## Ba4MgAgSn4 (Cm)
OFR2 results
remark: doubtful: it includes the strain energy of another functional's geometry
energy of mixing from Ba2AgSn2 and Ba2MgSn2 in the C2/m structure: 3.465 meV/atom